First-principles data

HfW3Mo2N6 [P-3m1], at 8 GPa / LDA / atomic volume: 9.8 Å³ per atom
PbSnSeTe [P4/mmm], at 4 GPa / PET-OMat-S (machine-learned potential) / atomic volume: 29.4 Å³ per atom
SrHfMn2Ga10 [Pmmm, no. 47] / LDA / atomic volume: 16.4 Å³ per atom
TaMoC2 [Imm2, no. 44] / PBEsol / atomic volume: 10.7 Å³ per atom
CrTi2HfN4 [P2/m, no. 10], +1.6% biaxial strain in the (001) plane / LDA / atomic volume: 9.6 Å³ per atom
CrTiZrN3 [Imm2, no. 44], +1% biaxial strain in the (001) plane / PBE / atomic volume: 10.4 Å³ per atom
Ti2HfCN2 [P3m1] / vdW-DF-cx / atomic volume: 10.4 Å³ per atom
TaNF [Cmmm, no. 65] / PBEsol / atomic volume: 12.6 Å³ per atom